Simulation summary

- hexagonal magnesium boron nitride (space group P6<sub>3</sub>/mmc): r²SCAN energy separation between the two highest valence bands 0.00 eV
- MgAg2Au2Ga (space group Pmc21): r²SCAN DOS(E<sub>F</sub>) 0.27 per eV per atom
- La2Pt4Al3Ge (space group P-4m2): r²SCAN Im ε<sub>inter</sub> at ħω = 3 eV 7.6, Im ε<sub>inter</sub> at ħω = 5 eV 8.1
- orthorhombic osmium oxypentafluoride (space group Pna2<sub>1</sub>): r2SCAN+rVV10 VBM offset between the two spin channels 2.03 eV, energy of the other spin channel's band edge above the conduction band minimum 0.05 eV